Simulation summary

Task: estimate the r2SCAN+rVV10 result for the (100) facet of tetragonal CsLiTe (cesium lithium telluride) [P4/nmm].
Answer: semilocal ionisation energy 3.95 eV and semilocal electron affinity 1.40 eV

Q: What does r2SCAN+rVV10 give for tetragonal Rh2Cu2Zn2Ge (rhodium copper zinc germanide) [I4/mmm]?
A: The net magnetic moment is 0.00 μB per atom.

Q: What does r²SCAN give for trigonal In6Al29P36H3 [P3m1]?
A: The shear modulus is 44 GPa and the Young's modulus is 113 GPa.

Q: What does r²SCAN give for the (010) facet of orthorhombic Sc2TaN3 (scandium tantalum nitride) [Pnma]?
A: The surface energy is 1.40 J/m².

Task: estimate the r2SCAN+rVV10 result for KTh2Ga2Ge2N2 [P-3m1].
Answer: volume 22.8 Å³ per atom

Task: estimate the HSE06 result for AgBeGaO3 [R3m].
Answer: calculated least direct gap 3.96 eV and calculated band gap with spin-orbit coupling 2.79 eV

Task: estimate the GGA-PBEsol result for epsilon-Cu3Sb [Pmmn].
Answer: net magnetic moment 0.00 μB per atom

Task: estimate the r2SCANh result for monoclinic NaBiNiTeO6 [P2_1].
Answer: formation energy -1.38 eV per atom

Q: What does r²SCAN give for the (511) facet of monoclinic IrIn31Sb32 (iridium indium antimonide) [Cm]?
A: The adsorption energy of whole CH4 in r2SCAN is -0.31 eV.

Task: estimate the HSE06 result for monoclinic RbLi2TaSi4O12 [C2].
Answer: calculated least direct gap 6.49 eV

Q: What does r2SCAN+D4 give for tetragonal TaNi5Te2 (tantalum nickel telluride) [I4/mmm]?
A: The net magnetic moment is 0.00 μB per atom.

Task: estimate the r²SCAN result for Mg5RhPd5Bi [Pmma].
Answer: volume 16.4 Å³ per atom